* amorphous InGaZnO₄ cooled from the melt at 3 K/ps, O atom (bonded to 3 In and 1 Ga; 2.74 Å from the defect) at interstitial H (charge +1; as a hydroxyl; nearest metals Ga at 2.3 Å, In at 2.5 Å, In at 2.8 Å, In at 3.1 Å and Zn at 3.2 Å): HSE06 on r2SCAN geometries (remark: such values missed their lab check; a learned potential made the glass) quadrupole coupling C_Q of ¹⁷O -1.83 MHz
* α-quartz SiO2 in P3221, Hf on Si's site next to interstitial H, net spin 0 μB at charge +1 and 1 μB at charge 0: HSE06 (remark: one charge is never the lowest (negative U); such barriers missed their lab check, and real ones can be far lower) Marcus capture barrier (electron capture at charge +1) 0.01 eV, classical capture barrier from the configuration-coordinate curves (hole capture at charge 0) 2.15 eV, Marcus capture barrier (hole capture at charge 0) 2.15 eV
* the asymmetric 54.0° grain boundary (-2 -11 8)/(-4 -1 2) (Σ63) in CsCl-type NiAl: r²SCAN (remark: not checked against measurements; may depend on the cell's size) grain boundary energy 1.19 J/m²
* bare Mo(110), reaction Hf(NMe2)4 → Hf(NMe2)3* + NMe2* (dissociative adsorption), 1.12 nm² cell: r2SCAN+rVV10 (remark: the saddle covers only a later part of the step) Bader charge of the reacting Mo atom at the transition state 0.31 e, Bader charge of the reacting Hf atom at the transition state 2.02 e, Bader charge of the reacting N atom at the transition state -1.19 e
* a-HfO₂/a-Al₂O₃ stack, Al atom (bonded to 4 O at 1.69 to 1.83 Å; 5.2 Å into the amorphous Al2O3 from the interface) in a stack: HSE06 (remark: one small model of the interface) intrinsic-atomic-orbital (IAO) charge of Al (ground state) 1.34 e
* a-InGaO (In:Ga = 1:1), O atom (bonded to 3 In and 1 Ga at 1.93 to 2.43 Å), defect-free, quenched sample 2: r²SCAN (remark: such values missed their lab check; a learned potential made the glass) quadrupole coupling C_Q of ¹⁷O -4.14 MHz, field-gradient asymmetry η 0.41
* gas-phase dissociation SbH2(SMe)⁺ → SbH2 + SMe⁺: ωB97M-V//ωB97X-D3(BJ) (remark: not checked against measurements) dissociation energy at 0 K 2.99 eV
* gaseous LaMeCl2, name: dichloro(methyl)lanthanum: binary-encounter-Bethe (BEB) theory on Hartree-Fock orbitals with an ωB97M-V threshold (remark: not checked against measurements; Hartree-Fock's electronic state may differ from DFT's) electron-impact ionization rate coefficient (Maxwellian electrons, kT = 2 eV) 4.7e-16 m³/s, electron-impact ionization rate coefficient (Maxwellian electrons, kT = 3 eV) 3.7e-15 m³/s, electron-impact ionization rate coefficient (Maxwellian electrons, kT = 5 eV) 2.3e-14 m³/s, electron-impact ionization rate coefficient (Maxwellian electrons, kT = 10 eV) 1.1e-13 m³/s
* Pt(CH₂CHCH₂)(CH₂CHCH)* on Si-terminated PtSi(011) (setting with b < a < c): optB88-vdW//rev-vdW-DF2 (remark: the same calculation in rev-vdW-DF2 missed its lab check) formation energy (against Pt(s), CH4(g) and H2(g)) 4.04 eV
* additional F atom in a-Ru₅₀Ta₅₀, in one cell, at the highest saddle of the easiest endless path, with nearby atoms Ta 2.07, Ta 2.08, Ru 2.18 Å away: r²SCAN (remark: a learned potential made the glass) Bader charge of F -0.81 e, rough partial volume of F 9.3 Å³, largest displacement of a host atom (one of Ru) 1.31 Å
* near-interface O vacancy in HfO₂/Si(001), 1.0 Å into the amorphous HfO2 from interface 2, the lower (001) face of Si against HfO2, at a site bonded to 1 Hf + 1 Si, Fermi level at the VBM of Si, against O2 molecules: HISS (remark: one site in one model; not checked against measurements) formation energy (charge +1) 5.20 eV, formation energy (charge 0) 5.45 eV
* cleavage of the Si–O bond in the Ga silicate model cluster Si(OH)₃-OGa(OH)₂(H₂O) by aqueous H₃PO₄, 3 further explicit waters, etchant at 1 mol/L, associative path: PBE0-D3(BJ)/SMD//B3LYP-D4 (remark: this method missed its lab check; in ωB97M-V/SMD it lies below a neighboring minimum, so is no barrier from that side; includes the metal's uptake of water; the metal may hold too few waters; forms with a further bridge, which can be much lower, were left out) Gibbs energy of the second transition state relative to the separated reactants (Si-O breaks, 25 °C) 27.8 kJ/mol